DFT-r2SCAN predicts that VMnP [Pnma] has a degree of spin polarisation of a current flowing in the best direction of 20 %, a largest altermagnetic splitting between spin-up and spin-down bands of 0.41 eV, an average altermagnetic (AM) splitting of opposite-spin bands of 0.080 eV and a stabilization energy of the best altermagnetic state over the best non-altermagnetic state of 11.1 meV per magnetic atom. DFT-r2SCAN gives beta-Fe$_{2}$O(PO$_{4}$) a degree of spin polarisation of a current flowing in the best direction of 93 %, a largest altermagnetic splitting between spin-up and spin-down bands of 0.78 eV, an average altermagnetic (AM) splitting of opposite-spin bands of 0.287 eV and a stabilization energy of the best altermagnetic state over the best non-altermagnetic state of 39.9 meV per magnetic atom. DFT-r2SCAN predicts that Cu2FeSnS4 [I-42m] has a degree of spin polarisation of a current flowing in the best direction of 0.0 %, a largest altermagnetic splitting between spin-up and spin-down bands of 0.00 eV and an average altermagnetic (AM) splitting of opposite-spin bands of 0.000 eV. r²SCAN+U predicts that SrNi$_{2}$(PO$_{4}$)$_{2}$·2H$_{2}$O [No. 12] has a degree of spin polarisation of a current flowing in the best direction of 0.0 %, a largest altermagnetic splitting between spin-up and spin-down bands of 0.00 eV, an average altermagnetic (AM) splitting of opposite-spin bands of 0.000 eV and a stabilization energy of the best altermagnetic state over the best non-altermagnetic state of -4.8 meV per magnetic atom. r²SCAN+U+rVV10 gives CaFe$_{3}$O$_{5}$ [No. 63] a degree of spin polarisation of a current flowing in the best direction of 0.0 %, a largest altermagnetic splitting between spin-up and spin-down bands of 0.00 eV, an average altermagnetic (AM) splitting of opposite-spin bands of 0.000 eV and a stabilization energy of the best altermagnetic state over the best non-altermagnetic state of -7.2 meV per magnetic atom. r²SCAN+rVV10 predicts that potassium hexabromoosmate (K$_{2}$OsBr$_{6}$) [No. 14] has a degree of spin polarisation of a current flowing in the best direction of 0.0 %, a largest altermagnetic splitting between spin-up and spin-down bands of 0.00 eV, an average altermagnetic (AM) splitting of opposite-spin bands of 0.000 eV and a stabilization energy of the best altermagnetic state over the best non-altermagnetic state of -16.4 meV per magnetic atom. DFT-r2SCAN predicts that TlCuFeSe2 [I-4m2] has a degree of spin polarisation of a current flowing in the best direction of 0.0 %, a largest altermagnetic splitting between spin-up and spin-down bands of 0.00 eV and an average altermagnetic (AM) splitting of opposite-spin bands of 0.000 eV. DFT-r2SCAN gives K$_{3}$Cu$_{2}$O$_{4}$ [No. 63] a degree of spin polarisation of a current flowing in the best direction of 0.0 %, a largest altermagnetic splitting between spin-up and spin-down bands of 0.00 eV, an average altermagnetic (AM) splitting of opposite-spin bands of 0.000 eV and a stabilization energy of the best altermagnetic state over the best non-altermagnetic state of -2.1 meV per magnetic atom. r²SCAN+U gives NiFeIO$_{6}$ [No. 102] a degree of spin polarisation of a current flowing in the best direction of 0.0 %, a largest altermagnetic splitting between spin-up and spin-down bands of 0.00 eV, an average altermagnetic (AM) splitting of opposite-spin bands of 0.000 eV and a stabilization energy of the best altermagnetic state over the best non-altermagnetic state of -10.0 meV per magnetic atom. DFT-r2SCAN gives spinel trinickel tetraselenide a degree of spin polarisation of a current flowing in the best direction of 0.0 %, a largest altermagnetic splitting between spin-up and spin-down bands of 0.00 eV, an average altermagnetic (AM) splitting of opposite-spin bands of 0.000 eV and a stabilization energy of the best altermagnetic state over the best non-altermagnetic state of -12.1 meV per magnetic atom. r²SCAN+U predicts that MnPO$_{4}$·H$_{2}$O [No. 15] has a degree of spin polarisation of a current flowing in the best direction of 0.0 %, a largest altermagnetic splitting between spin-up and spin-down bands of 0.00 eV, an average altermagnetic (AM) splitting of opposite-spin bands of 0.000 eV and a stabilization energy of the best altermagnetic state over the best non-altermagnetic state of -4.2 meV per magnetic atom. DFT-r2SCAN predicts that copper manganese arsenide (MnCuAs) [No. 62] has a degree of spin polarisation of a current flowing in the best direction of 0.0 %, a largest altermagnetic splitting between spin-up and spin-down bands of 0.00 eV, an average altermagnetic (AM) splitting of opposite-spin bands of 0.000 eV and a stabilization energy of the best altermagnetic state over the best non-altermagnetic state of -45.3 meV per magnetic atom.